Simulation summary

compound	space group	system	method	calculated energy band gap [eV]	lab value
BaMn2Sn2	I4/mmm	-	hybrid DFT (HSE06)	0.0	-
intermetallic Au₃In	No. 194	-	hybrid DFT (HSE06)	0.0	-
Cd₂SiO₄	No. 122	lattice parameters set to Zn₂SiO₄ values	rMS-RPBEl	2.0	-
RbHS	No. 63	-	MS-PBEl	3.8	-
strontium hafnium sulfide Sr₂HfS₄	No. 55	-	hybrid DFT (HSE06)	2.4	-
3C-SiC	F-43m	-	GLLB-SC	2.5	band gap = 2.4 eV (3C, 300 K)
MgCd5S4Se2	Cm	-	hybrid DFT (HSE06)	2.2	-
W₂Ti₂Ge₃Si₅	No. 99	-	hybrid DFT (HSE06)	0.0	-
intermetallic Ta₂NbRu₆Pt₃	No. 12	under 2 GPa pressure	DFT (LDA)	0.0	-
magnesium silver scandium telluride MgAgScTe₃	No. 8	-	hybrid DFT (HSE06)	2.2	-
Tl2PdCl3Br	Amm2	+1.6% uniaxial strain along [001], other dimensions held	DSH+SOC	3.4	-
PbMgSnSe3	Imm2	-	hybrid DFT (HSE06)	0.8	-